PBE+D3(BJ) run on MoSSe (#187), -0.8% biaxial strain parallel to (0001) finished: computed min. direct gap = 0.985 eV
DFT (PBEsol) run on Mo2Cr (#164) finished: average DOS within approximately ±0.2 eV of the Fermi level = 0.964 states/eV per atom
DFT (PBEsol) run on potassium metaantimonate (#62) finished: cell length a = 5.626 angstrom, b lattice parameter = 7.966 angstrom, c = 5.639 angstrom, density = 5.489 g/cc, average distance from each atom to its closest neighbor = 2.134 angstrom, shortest center-to-vertex distance in the Sb coordination polyhedron = 1.996 angstrom
DFT (PBEsol) run on In2Ga2P2SbAs (#1) finished: ΔE_f = -0.19 eV per atom